Na4UMo4O16 in I41/a was studied in r2SCAN (remark: may include the filling of a band), where its deintercalation potential of the least strongly bound Na atom equals 3.53 V and its binding energy of the most easily removed Na atom equals 3.53 eV. The (001) surface plane of CaAgBi2 in P4/nmm was studied in RPBE, where its E_ads(H) from RPBE equals 0.44 eV. The (211) surface of Ho2Cu2Zn in P4/mbm was studied in r2SCAN, where its E_surf equals 1.20 J/m². Within r2SCAN, cubic indium germanate is found to have an elongation of the equilibrium morphology of 1, a Wulff shape flatness of 1, an average surface energy of the equilibrium crystal shape of 1.315 J/m² and a 5 nm particle formation energy of -1.727 eV/atom. Within the study of a defect (r2SCAN+rVV10, against HSE06's band edges), a N interstitial (N_i) in Ge2As2Se5 in P-3m1 is found to have a defect formation enthalpy at mid-gap EF under the growth conditions most favourable to the defect of 1.64 eV and an interstitial E_f at EF = Eg/2 (elemental chemical potential) of 0.61 eV. Ta3CAs in Cmcm (without spin polarization) was studied in r2SCAN, where its density equals 14.28 g/cc, its crystal binding energy relative to isolated atoms equals 7.39 eV/atom and its density of states at the Fermi level equals 0.387 per eV per atom. Tc3FeGa4 in P4/mmm was studied in r2SCAN, where its shear elastic modulus equals 59 GPa and its Young's modulus E equals 159 GPa. The (11-20) surface of Ti2IrGa3 in P63/mmc was studied in the study of adsorption in HSE06 (starting from r2SCAN's structures), where its energy of chlorine adsorption with the Heyd–Scuseria–Ernzerhof (HSE06) functional equals -2.214 eV.